DFT results

Mg5Al9 (R-3m); LAK; density of states within about 0.4 eV of the Fermi level: 0.384 states/eV per atom
NbW7 (R-3m), neutral V_Nb, 32-atom supercell; HISS; density of states within about 0.4 eV of the Fermi level: 0.344 states/eV per atom
MnCo2Si (P4/mmm), Al_Si, 1-in-8 replacement; r²SCAN+rVV10; density of states within about 0.4 eV of the Fermi level: 0.324 states/eV per atom; spin polarisation near the Fermi level: 86.47 %; net spin moment of the cell: 39 μB; largest spin moment on one atom: 3.144 μB
Cu2Ta3NbSb6 (Fmm2); mBEEF; density of states within about 0.4 eV of the Fermi level: 0.512 states/eV per atom; energy of mixing from CuNb2Sb3 and CuTa2Sb3 in the P-4m2 structure: -1.562 meV/atom
hcp iron; r²SCAN+rVV10; density of states within about 0.4 eV of the Fermi level: 1.217 states/eV per atom
Sc2Pd2Ag (P4/mbm); r2SCAN meta-GGA; density of states within about 0.4 eV of the Fermi level: 0.674 states/eV per atom
delafossite PdCoO2, As_O, 1-in-14 replacement; HSE06 hybrid DFT (remark: doubtful); density of states within about 0.4 eV of the Fermi level: 0.107 states/eV per atom
VIn15 (C2), well-separated dopants; GGA-PBEsol; density of states within about 0.4 eV of the Fermi level: 0.540 states/eV per atom; spin polarisation near the Fermi level: 10.93 %; net spin moment of the cell: 5.569 μB; largest spin moment on one atom: 2.642 μB
Mn6CN2 (P-31m), neutral H interstitial, 27-atom cell; WC; density of states within about 0.4 eV of the Fermi level: 0.714 states/eV per atom; spin polarisation near the Fermi level: 9.87 %; net spin moment of the cell: 37.32 μB; largest spin moment on one atom: 2.157 μB
ScAuZnIn (F-43m), Cu_Zn, 1-in-8 replacement; HSE06 hybrid DFT; density of states within about 0.4 eV of the Fermi level: 0.249 states/eV per atom
HfNb2TiO8 (Pmm2), neutral V_Nb (site 1 of 2), 24-atom supercell; r2SCAN meta-GGA; density of states within about 0.4 eV of the Fermi level: 0.462 states/eV per atom
YAgAl2 (C2/m), neutral V_Y (20-fold site), 36-atom supercell; GGA-PBEsol; density of states within about 0.4 eV of the Fermi level: 0.543 states/eV per atom
KErTe2 (R-3m); GGA-PBEsol; density of states within about 0.4 eV of the Fermi level: 1.508 states/eV per atom; spin polarisation near the Fermi level: -80.53 %; largest spin moment on one atom: 2.590 μB
Zr4FeCo (I422), Hf_Zr, 1-in-16 replacement; SOGGA; density of states within about 0.4 eV of the Fermi level: 1.070 states/eV per atom
CuInCr4Se8 (I-4m2); r2SCAN meta-GGA; density of states within about 0.4 eV of the Fermi level: 0.142 states/eV per atom; spin polarisation near the Fermi level: 61.99 %; largest spin moment on one atom: 3.120 μB
CrB-type nickel monoboride, F_B, 1-in-12 replacement; r2SCAN meta-GGA; density of states within about 0.4 eV of the Fermi level: 0.349 states/eV per atom
Ti8N4O (P-4m2), P_N (site 2 of 3), 1-in-8 replacement; r2SCAN meta-GGA; density of states within about 0.4 eV of the Fermi level: 0.607 states/eV per atom
Zr4VC2N3 (Imm2), neutral Vac_C (site 1 of 2), 30-atom supercell; HSE06 hybrid DFT; density of states within about 0.4 eV of the Fermi level: 0.282 states/eV per atom
Zr6CuSb2 (P-62m); MS1; density of states within about 0.4 eV of the Fermi level: 0.815 states/eV per atom
LaRuIn5 (P4/mmm), neutral V_La, 28-atom supercell; r2SCAN meta-GGA; density of states within about 0.4 eV of the Fermi level: 0.519 states/eV per atom
SrRuIrGa2 (I-4m2), neutral Ga_Ru, 25-atom supercell; HISS; density of states within about 0.4 eV of the Fermi level: 0.292 states/eV per atom
MAX-phase Zr2InN; HSEsol; density of states within about 0.4 eV of the Fermi level: 0.318 states/eV per atom
Au5Cu3Sn8 (P3m1), neutral N_i, 48-atom supercell; SOGGA; density of states within about 0.4 eV of the Fermi level: 0.361 states/eV per atom
Al8C3N4 (R-3m); DFT-LDA; density of states within about 0.4 eV of the Fermi level: 0.091 states/eV per atom
TaVW4Mo2 (P-4m2), Nb_Ta, 1-in-4 replacement; DFT-LDA; density of states within about 0.4 eV of the Fermi level: 0.470 states/eV per atom
NbWS2Te2 (Cm); r²SCAN+D3(BJ); density of states within about 0.4 eV of the Fermi level: 0.505 states/eV per atom
cubic BaNbO3; optB86b-vdW; density of states within about 0.4 eV of the Fermi level: 0.254 states/eV per atom
SrMgRh4 (F-43m), neutral Rh vacancy, 24-atom cell; HSE06 hybrid DFT; density of states within about 0.4 eV of the Fermi level: 0.549 states/eV per atom
NbMoRu6 (P4/mmm); GGA-PBEsol; density of states within about 0.4 eV of the Fermi level: 1.027 states/eV per atom
HfZrTi4N6 (P3m1), neutral V_N (site 2 of 6), 48-atom supercell; SOGGA; density of states within about 0.4 eV of the Fermi level: 0.404 states/eV per atom
Si3CGe2 (Imm2); GGA-PBEsol; density of states within about 0.4 eV of the Fermi level: 0.107 states/eV per atom
Ta5V2C7 (R-3m), P_C (site 4 of 4), 14.3% P doping; r2SCAN meta-GGA; density of states within about 0.4 eV of the Fermi level: 0.422 states/eV per atom